HSE06 ΔSCF run on SiO₂/Si(001) under 1.5% biaxial compressive strain, O atom (bonded to 2 Si at 1.63 to 1.65 Å with an angle of 132°; 3.3 Å from the defect's centre; 1.8 Å into the amorphous SiO2 from the interface) at an O vacancy (charge 0; 0.4 Å into the Si from the interface) in a stack (remark: atoms' shifts narrowly missed their lab check; one small model of the interface) finished: ΔE_B(O 1s) referenced to the average line position inside the a-SiO₂ layer without the defect = -0.75 eV